Q: What does r2SCAN+D3(BJ) give for CuH4WNTe4 (I-4)?
A: The ΔE_f is -0.15 eV per atom.

Q: What does HSE06 give for Bi2Pb2S3Po2 (P-3m1) (remark: doubtful: it includes the strain energy of another functional's geometry)?
A: The ΔE_f is -0.39 eV per atom.